Q: What does MACE-MPA-0 (machine-learned potential) give for Zr6FeAl2 in P-62m?
A: The formation energy is -0.3 eV per atom.

Task: estimate the HSE06+D3(BJ) result for C24H12B2N4S4 in P-1 (remark: without LO-TO splitting).
Answer: highest phonon wavenumber at q = 0 (without LO–TO splitting) 3239 cm⁻¹

Task: estimate the DFT-PBEsol result for Al2Hf2O7 in C2/m (remark: without LO-TO splitting).
Answer: highest phonon wavenumber at q = 0 (without LO–TO splitting) 891 cm⁻¹

Q: What does PBE+U give for KAgCrO3 in Cmcm?
A: The calculated gap between occupied and unoccupied bands at the sampled k-points (may overestimate the band gap, reported as 0 below 0.1 eV) is 0.23 eV.

Q: What does DFT-r2SCAN give for L12 PdCu3?
A: The elastic modulus C44 is 81.30 GPa, the ν_VRH is 0.358, the polycrystalline longitudinal sound velocity is 4.909 km/s, the aggregate shear-wave velocity VS is 2.309 km/s and the Debye temperature ΘD from the average sound velocity is 334.5 K.
As measured, PdCu3 (disordered fcc (A1), Fm-3m) has a Debye temperature of 323 K (calorimetric).

Q: What does DFT-HSE06 give for BaAg2SnTeS2Se in P1?
A: The calculated min. direct gap is 1.454 eV.

Task: estimate the TM result for GeZrO3 in Pm-3m.
Answer: mean atomic volume 14 Å^3/atom

Task: estimate the SCAN+rVV10 result for In2AlP3 in C2/m.
Answer: R at 589 nm 50.35 %, RI at 589 nm 3.938, imaginary part of the refractive index at 589 nm 2.710, RI at 193 nm 1.113 and imaginary part of the refractive index at 193 nm 2.457

Q: What does mBJ give for PdGeS in Pca2_1?
A: The median ħω of optical transitions is 2.442 eV.

Q: What does DFT-r2SCAN give for V5Ta in P-62m?
A: The mean atomic volume is 14 Å^3/atom.

Q: What does HSE06+BSE give for Ga2Si2O7 in C2/m (uniaxial [001] strain of -2.4%)?
A: The BSE refractive index at 589 nm is 1.859.

Q: What does DFT-r2SCAN give for Sc6AlN7 in I4/mmm (at p = 3 GPa)?
A: The calculated bandgap energy is 0.4 eV.

Task: estimate the PET-OMAD-S (machine-learned potential) result for TiPt3Li2 in Cmmm.
Answer: G_VRH 61.06 GPa, Hill Young's modulus EH 159.8 GPa, ν_VRH 0.309, polycrystalline longitudinal sound velocity 4.093 km/s, aggregate shear-wave velocity VS 2.154 km/s and Debye temperature ΘD from the average sound velocity 300.4 K

Task: estimate the MACE-MPA-0+D3(BJ) (machine-learned potential) result for BiTaO4 in Cmc2_1.
Answer: formation energy -2.5 eV per atom

Q: What does DFT-r2SCAN give for SiSeS in P2/m?
A: The mean Si-site bond distance (CN = 6) is 2.411 Å.

Q: What does DFT-HSE06 give for Zr2Co2Cu in C2/c?
A: The calculated bandgap energy is 0.0 eV.

Task: estimate the DFT-PBEsol result for Rh.
Answer: B0 296 GPa
Measurements on it find a bulk modulus of 270.4 GPa (300 K).

Task: estimate the DFT-HSE06 result for Mn2FeCoC4 in I-4 (uniaxial [001] strain of -1.2%) (remark: doubtful).
Answer: E_strained − E_unstrained 0.479 meV/atom and stress along the uniaxial loading direction (positive for tension) -1.286 GPa

Q: What does DFT-HSE06 give for Ta3WSe6 in R3 (remark: doubtful: the average over energy may be far from the value at the Fermi level itself, and can even change the other way)?
A: The electronic density of states near the Fermi level (within about 0.2 eV) is 0.463 states/eV per atom.

Task: estimate the DFT-r2SCAN result for LuWF6 in Fm-3m (on the lattice of ScWF6).
Answer: average nearest-neighbor distance 2.002 Å and mean Lu-site bond distance (CN = 6) 2.067 Å

Task: estimate the BEEF-vdW result for La2RhPt3Ge4 in P-4m2 (in the unit cell of La2RhPt3Si4).
Answer: calculated bandgap energy 0.0 eV

Task: estimate the DFT-r2SCAN result for Re2SSe3 in P3m1 (remark: doubtful: it includes the strain energy of another functional's geometry).
Answer: formation energy -0.2 eV per atom

Q: What does DFT-r2SCAN give for Ca2Si3O8 in C2/m (-0.5% biaxial strain in the (001) plane)?
A: The median ħω of optical transitions is 13.23 eV, the E_strained − E_unstrained is 0.517 meV/atom and the mean in-plane stress (negative in compression) is -1.267 GPa.

Task: estimate the HSE12s result for Hg2Zn2S3Te in Cm.
Answer: strong optical absorption onset E_onset at 10 μm⁻¹ 2.631 eV, R at 589 nm 23.52 %, RI at 589 nm 2.850, imaginary part of the refractive index at 589 nm 0.288, RI at 193 nm 2.557 and imaginary part of the refractive index at 193 nm 1.815

Q: What does HSE06+D3 give for GeBr4 in I-42m (at 6 GPa)?
A: The calculated bandgap energy is 3.5 eV.

Q: What does DFT-r2SCAN give for a sheet of InGaSSe (+1.5% biaxial strain in its plane) (remark: doubtful)?
A: The ionization potential (IP) is 5.7 eV.

Q: What does PET-OMat-S (machine-learned potential) give for Mn4CoAl5 in P4/mmm?
A: The G_VRH is 91.10 GPa, the Hill Young's modulus EH is 226.3 GPa, the elastic modulus C11 is 305.2 GPa, the elastic modulus C12 is 62.98 GPa, the elastic modulus C13 is 104.0 GPa and the elastic modulus C33 is 184.6 GPa.

Task: estimate the PET-OMat-S (machine-learned potential) result for KLiWO4 in I-4.
Answer: elastic modulus C44 8.08 GPa, ν_VRH 0.371, polycrystalline longitudinal sound velocity 3.080 km/s, aggregate shear-wave velocity VS 1.397 km/s and Debye temperature ΘD from the average sound velocity 172.4 K

Task: estimate the PET-OMat-S (machine-learned potential) result for Fe9Al2Zn in P-3m1.
Answer: formation energy -0.1 eV per atom

Q: What does DFT-r2SCAN give for Yb2O2Se in P-3m1 (at 3 GPa) (remark: 4f levels left out)?
A: The mh* (harmonic average over directions) is 0.593 m_e, the G_VRH is 79.26 GPa, the Hill Young's modulus EH is 201.1 GPa, the elastic modulus C11 is 239.2 GPa and the elastic modulus C12 is 105.2 GPa.

Q: What does DFT-r2SCAN give for Hf3Zr2TiPd6 in Cmm2?
A: The formation energy is -0.6 eV per atom.

Q: What does DFT-PBEsol give for KZrTe2 in R3m?
A: The formation energy is -1.0 eV per atom.